Calculated properties

RhAl (rhodium aluminide) (Pm-3m, no. 221), substitutional indium impurity at the aluminum site, rich limits from the elemental reference phases or the onset of spontaneous vacancy formation, neglecting secondary compound phases | r2SCAN (remark: not checked against measurements) | solution energy (Rh-rich, In from bulk In): -0.19 eV | solution energy (Al-rich, In from bulk In): 1.59 eV
Ta(CH3)3Cl2 + HCOOH → Ta(HCOO)(CH3)3Cl + HCl (gas-phase protonolysis) | CCSD(T)//ωB97X-D3(BJ) (remark: the same calculation in ωB97M-V missed its lab check on transition metals' reaction enthalpies) | reaction enthalpy at 298 K: 8.3 kJ/mol
wurtzite gallium mononitride (P63mc, no. 186), gallium vacancy defect next to a substitutional sulfur impurity at the nitrogen site, charge +1, spin 3/2, about C3v symmetry, nucleus: S with 3 Ga at 2.29 Å, part of the defect, 3.04 Å from the atom with the most spin | HSE06 (remark: the ground state is unsure; the isotropic part lacks core polarization) | isotropic ³³S hyperfine coupling a: 25.3 MHz | axial ³³S hyperfine coupling b (A∥ = a + 2b): 2.11 MHz
zincblende zinc monosulfide, substitutional antimony impurity at the zinc site | DD-RSH-CAM | distance from the Sb atom to its nearest neighbour, S (charge +3): 2.36 Å | displacement of the Sb atom from the lattice site (charge +3): 0.02 Å | distance from the Sb atom to its nearest neighbour, S (charge +2): 2.46 Å | displacement of the Sb atom from the lattice site (charge +2): 0.05 Å | distance from the Sb atom to its nearest neighbour, S (charge +1): 2.53 Å | displacement of the Sb atom from the lattice site (charge +1): 0.54 Å
Ge dangling bond (backed by two Si and one Ge) with added SH near the interface of SiO2 on relaxed Si0.25Ge0.75(001), z = 1.4 Å into Si0.25Ge0.75, with z = 0 at interface 1 | HSE06 (remark: one site in one model; the site was built around H, so may be tight; a lower structure may be missing; its depth differs with its charge; not checked against measurements) | passivation reaction energy (negative if exothermic) exchanging atoms with orthorhombic S8 and H2 molecules (Fermi level at mid-gap of Si0.25Ge0.75): -0.62 eV | passivation reaction energy (negative if exothermic) from H2S, releasing 1/2 H2 (Fermi level at mid-gap of Si0.25Ge0.75): -0.19 eV
alpha-Al2O3 (R-3c), N on O's site next to interstitial Cu, charge -1, spin 1/2, about C1 symmetry, nucleus: O with 4 Al at 1.85 to 2.08 Å, 2.08 Å from the atom with the most spin | PBEsol on HSE06 geometries (remark: this charge is never the stable one; the sign means little, as η is near 1) | quadrupole coupling eQVzz/h of ¹⁷O: 2.10 MHz
the reaction CH3OH* → CH2OH* + H* on Ru(10-15) precovered with 5.9 C2H5 per nm², 1.35 nm² cell | harmonic transition-state theory on rev-vdW-DF2 (remark: this method missed its lab check on clean surfaces' barriers; the layer rearranges into a higher form than its reference, and a lower one may exist; the layer rearranges into a lower form than its reference; the layer has a lower arrangement that the search missed; the barrier may be too high, as the path starts above the reactants' lowest state; the search may have missed a lower arrangement of the layer) | log10 of the backward rate constant in s⁻¹ (300 °C, per site at unit coverages): 3.3
cyclo[C(CH3)N(CH3)SiN(CH3)]* → SiN(C(CH3)(NCH3))(CH3)* on Co(0001) | rev-vdW-DF2 (remark: this method missed its lab check) | activation barrier from the adsorbed reactant: 0.33 eV
amorphous Ga-Zn-O with Ga:Zn = 1:2, Ga atom (bonded to 4 O at 1.81 to 1.88 Å), defect-free, melt-quenched sample 5 | HSE06 on r2SCAN geometries (remark: such values missed their lab check; a learned potential made the glass) | quadrupole coupling C_Q of ⁷¹Ga: -11.9 MHz
O vacancy near the interface of SiO2 deposited on the polar faces of Al0.25Ga0.75N, 5.6 Å into the a-SiO2 layer from interface 1 with the (0001) metal face of Al0.25Ga0.75N, bonded to 2 Si | TASK (remark: one site in one model; not converged with the cell's size; the same calculation in HSE06 missed its lab check) | transition level above valence band of Al0.25Ga0.75N (+2/+1): 2.21 eV | transition level above valence band of Al0.25Ga0.75N (+1/0): 2.68 eV
Si3H8* → SiH3SiH2SiH2* + H* on Ni/Si-terminated NiSi(111) with 1.3 iPr-amd per nm², 1.54 nm² cell, iPr-amd: N,N'-diisopropylacetamidinate | RPBE//rev-vdW-DF2 (remark: getting through the layer probably has a higher barrier; the clean surface's cell may differ in width) | energy of the transition state less that on the clean surface, both relative to the gas: 0.60 eV
surface-hydroxylated (111)-oriented MgO with 13.1 OH/nm² in bridging positions, modified by adsorption of 8.7 HCl/nm², simulation cell with a 0.92 nm² cross-section parallel to the surface | r2SCAN+rVV10 (remark: a rebuilt layer, which a real surface needn't reach) | mean Bader charge before the modification (lifted surface O bonded to 1 H of the added atoms): -1.43 e | mean Bader charge after the modification (lifted surface O bonded to 1 H of the added atoms): -1.29 e